Calculated properties

outward diffusive transport of O at the mixed Al–Ni termination of NiAl(110), O coverage 10.0 atoms/nm² (7 per cell), most weakly bound atom moving from its most stable subsurface site (depth ≤ 2.15 Å) to its most stable surface site, the rest staying adsorbed; rev-vdW-DF2 (remark: not checked against measurements; the saddle leads to a state with another adatom moved); ZPE-uncorrected overall barrier 0.93 eV; zero-point energy correction to the barrier 0 eV; ν0(300 °C) 3.7e+12 s⁻¹
chlorinated α-Al2O3(0001), with 5.1 terminal Cl and 5.1 bridging OH per nm², etch step *AlCl + *OH + HCl(g) → *AlCl-Cl + H2O(g) (HCl turning OH into H2O), 1.37 nm² cell; r2SCAN+rVV10 (remark: not checked against measurements; includes a rearrangement after desorption); overall barrier height with desorption, max(Ej − Ei) for state j after state i 1.38 eV